Al at the Σ11 STGB (boundary plane (332), tilt axis [1-10]) in fcc Cu, 0.83 solute atoms/nm² by PBEsol (remark: the same calculation in r2SCAN missed its lab check) => energy change on moving the solute from its most stable bulk Cu site to the most stable segregation site (negative if bound) -0.16 eV